Calculated properties

Compound; Symmetry; Theory; Result
KAlSTe; Pmm2, #25; GGA-PBEsol; average DOS within approximately ±0.2 eV of the Fermi level 0.040 states/eV per atom
BiSbSe2I2; P21/m, #11; PBE+D3; E_f -0.51 eV atom⁻¹